Calculated properties

Li₃AlP₂ in Cmce, orthorhombic was studied in a fit to the RPA's screening (on r2SCAN's bands), where its screening parameter μ equals 1.17 Å⁻¹.